When the gas-phase dissociation MgCl(NHtBu)⁺ → Mg(NHtBu)⁺ (rearranged) + Cl is calculated with ωB97M-V//ωB97X-D3(BJ) (remark: not checked against measurements), the D(0 K) is 3.63 eV.
We ran ωB97M(2) with measured sublimation enthalpies on the reaction Ru(cod)(CO)3(g) + 2 CH3OH(g) → Ru(s) + 4 C2H4(g) + 2 HCHO(g) + 3 CO(g) (cod: 1,5-cyclooctadiene) (remark: the same calculation in ωB97M-V missed its lab check) and found that its Δ_rH(298 K) is 5.13 eV.